DFT results

6-fold site of α-AlF<sub>3</sub>(01-12), reaction AlH2* + F* + SiH4(g) → AlH3* + SiH3F(g) at a top Al atom (originally bonded to 6 F), 1.92 nm² cell
functional: HSE06-D3(BJ)//r2SCAN+rVV10
remark: not checked against measurements
ΔE<sub>uptake</sub> of the ligand: 1.05 eV